Calculated properties

| Compound | Symmetry | System | Functional | Remark | Result |
|---|---|---|---|---|---|
| fluorinated hexagonal (wurtzite) ZnO(101̄0) with a surface F density of 11.9 nm⁻² | - | reacted XeF2 (split into FXe (on O) and F (on Zn)), at a coverage of 0.75/nm² | r2SCAN on r2SCAN+rVV10 geometries | the surface is metastable, as it has a lower form; other products may be lower | vacuum level with the adsorbate relative to that of the adsorbate-free surface -0.03 eV |
| inward diffusion of C at the W(100) surface | - | 1.2 C atoms/nm², from its most stable site up to 2.15 Å deep to that 2.15 to 4.3 Å deep | rev-vdW-DF2 | not checked against measurements; not the effective barrier, as the route passes a lower minimum that would trap the atom | transition-state energy relative to the initial state, excluding zero-point energy 2.64 eV |
| amorphous In-Ga oxide (In:Ga = 2:1) | - | O atom (bonded to 3 In and 1 Ga; 2.86 Å from the defect) at an O vacancy (charge 0; the missing O was bonded to 2 In and 2 Ga; nearest metals Ga at 1.6 Å, In at 2.1 Å, Ga at 2.2 Å, In at 2.4 Å and Ga at 3.4 Å) | HSE06 on r2SCAN geometries | such values missed their lab check; a learned potential made the glass; the structure isn't a minimum in HSE06 | ¹⁷O QCC (C_Q) -2.75 MHz |
| Rh | Fm-3m | interstitial He at the 1/2⟨110⟩ edge dislocation, Burgers vector 1/2⟨110⟩, line along ⟨112⟩, glide plane (111), one defect per 9.3 Å of line | RPBE on PBEsol geometries | the same calculation in r2SCAN missed its lab check in other metals | defect–dislocation binding energy, positive for attraction 1.75 eV |
| triclinic ordered GeSe₀.₇₅S₀.₂₅ | No. 2 | Sn-for-Se substitution, ordered alloy, Wyckoff position 2i, coordinated by 3 Ge at an average distance of 2.57 Å | DD-RSH-CAM | - | transition level (2+/0) above Ev 0.34 eV; transition level (2+/0) below Ec 1.07 eV |
| bare Ir(111) surface | - | band of the C-H stretch of CH bonded to two C and Ir (the lower in wavenumber of 2 such; one mode per cell) at the reacting site after the step RuCp2 → Ru(C5H5)* + C5H5*, slab model with a cell area of 1.0 nm² | rev-vdW-DF2 | the product may have lower forms | d_avg of the bonds involved in the stretching mode 1.099 Å |
| amorphous phase of In-Ga-Zn-O with 1:1:2 cation stoichiometry | - | O atom (of a hydroxyl; neighbours Zn at 1.97 Å (which has 4 O), Zn at 2.00 Å (4 O), Zn at 2.38 Å (4 O); H at 0.982 Å; 0.98 Å from the defect) at interstitial H (charge +1; as a hydroxyl; nearest metals Zn at 2.3 Å, Zn at 2.4 Å, Ga at 2.8 Å, Zn at 3.1 Å and Ga at 3.2 Å), 1 eV broadening, energies calibrated against the measured ZnO peak | LAK with a full core hole on r2SCAN geometries | not checked against measurements; a learned potential made the glass | O K-edge σ_abs at peak 1 of 2 1.16 Mb; X-ray absorption cross-section σ at the 2nd of 2 O K-edge peaks 0.74 Mb |
| β-Si₃N₄ | - | B–Ti defect pair (B_Si–Ti_Si), charge state 0, total spin 1/2, point group approx. Cs | PBEsol on HSE06 geometries | - | spin population summed over all B atoms -0.01 electrons; spin population summed over all N atoms 1.00 electrons; spin population summed over all Si atoms 0.01 electrons; spin population summed over all Ti atoms -0.01 electrons |